Computed values

orthorhombic MnIr₃Al₄ (Pmmm), (011) face, MnAl-terminated, with IrAl beneath
functional: DFT-r2SCAN
work function φ: 3.8 eV

cubic Ru₂NbIn (Fm-3m), (111) face, terminated by half a plane of In, with Ru beneath
functional: DFT-r2SCAN
work function φ: 4.3 eV

GdB12 (Fm-3m), (111) surface, ending in 3 B over Gd
functional: DFT-r2SCAN
work function φ: 4.6 eV

YRu3B2 (P6/mmm), (10-10) surface, ending in YRu over B
functional: DFT-r2SCAN
work function φ: 3.9 eV

tetragonal MnCo₂Al₃ (P4/mmm), (001) face, Al-terminated, with Co beneath
functional: DFT-r2SCAN
work function φ: 3.6 eV

hexagonal TbPt₂Sn (P6₃/mmc), (10-10) face, terminated by 2 Sn, with TbPt₂ beneath
functional: DFT-r2SCAN
work function φ: 4.4 eV

LaZn2AlGe (P4/nmm), (001) surface, ending in half a plane of Ge over 2 Zn
functional: DFT-r2SCAN
work function φ: 5.0 eV

orthorhombic Sr₃Pd₂Ag₂Ge₄ (Immm), (010) face, Sr₃Pd₂Ag₂Ge₄-terminated, with Sr₃Pd₂Ag₂Ge₄ beneath
functional: DFT-r2SCAN
work function φ: 3.6 eV

rhombohedral Sm₂Co₅Ga₂ (R-3m), (01-12) face, Ga-terminated, with 2 Co beneath
functional: DFT-r2SCAN
work function φ: 3.9 eV

tetragonal AgCu₂MnSe₄ (I-42m), (110) face, Se-terminated, with 2 Cu beneath
functional: DFT-r2SCAN
work function φ: 5.7 eV

orthorhombic LaPdO₃ (Pnma), (010) face, terminated by half a plane of O, with Pd beneath
functional: DFT-r2SCAN
work function φ: 5.4 eV

Heusler ScPt₂In, (100) face, terminated by 2 Pt, with ScIn beneath
functional: DFT-r2SCAN
work function φ: 5.1 eV

orthorhombic ScB₂C₂ (Pbam), (010) face, terminated by half a plane of BC, with BC beneath
functional: DFT-r2SCAN
work function φ: 5.1 eV

tetragonal Tb₂FeGa₈ (P4/mmm), (101) face, terminated by half a plane of Ga, with Ga and Tb beneath
functional: DFT-r2SCAN
work function φ: 3.8 eV

rhombohedral Hf₂GaN (R-3m), (10-11) face, terminated by half a plane of N, with Hf beneath
functional: DFT-r2SCAN
work function φ: 4.2 eV

tetragonal AgCuZnGeTe₄ (I-4), (001) face, terminated by half a plane of AgCu, with 2 Te beneath
functional: r2SCAN+rVV10
work function φ: 4.5 eV